Computed values

We ran r2SCAN meta-GGA on vacancy-assisted vanadium migration in platinum dialuminide (PtAl2) (Fm-3m) (on Al's site, paired with a vacancy of Al) (remark: this method missed its lab check) and found that its extrinsic diffusion activation energy (fixed vacancy concentration) is 1.08 eV.

When vacancy-assisted lithium migration in RuTi (Pm-3m) (on Ti's site, paired with a vacancy of Ti) is calculated with RPBE on r²SCAN geometries (remark: the same calculation in r2SCAN missed its lab check; may not be converged with the cell's size; an upper bound), the extrinsic diffusion activation energy (fixed vacancy concentration) is 2.87 eV.

We ran optB86b-vdW on r²SCAN geometries on vacancy-assisted rhodium migration in IrAl (Pm-3m) (on Al's site, paired with a vacancy of Al) (remark: the same calculation in r2SCAN missed its lab check; may not be converged with the cell's size; an upper bound) and found that its extrinsic diffusion activation energy (fixed vacancy concentration) is 2.26 eV.

When Cr migration by the vacancy mechanism in TiSi2 (Cmcm) (on Ti's site, paired with a vacancy of Ti, axes a < c < b) is calculated with PBEsol on r²SCAN geometries (remark: the same calculation in r2SCAN missed its lab check; an upper bound), the extrinsic diffusion activation energy (fixed vacancy concentration) is 4.51 eV.

When vacancy-assisted lithium migration in tantalum nitride (TaN) (P-62m) (on Ta's site, paired with a vacancy of Ta) is calculated with PBEsol on r²SCAN geometries (remark: the same calculation in r2SCAN missed its lab check; may not be converged with the cell's size; a structure wasn't relaxed in its final electronic state), the extrinsic diffusion activation energy (fixed vacancy concentration) is 4.70 eV.

We ran optB86b-vdW on r²SCAN geometries on vacancy-assisted niobium migration in Ti2AlN (P63/mmc) (on Al's site, paired with a vacancy of Al) (remark: the same calculation in r2SCAN missed its lab check) and found that its extrinsic diffusion activation energy (fixed vacancy concentration) is 0.84 eV.

We ran PBEsol on r²SCAN geometries on V migration by the vacancy mechanism in OsAl (Pm-3m) (on Al's site, paired with a vacancy of Al) (remark: the same calculation in r2SCAN missed its lab check; a lower, disordered structure isn't counted) and found that its extrinsic diffusion activation energy (fixed vacancy concentration) is 4.65 eV.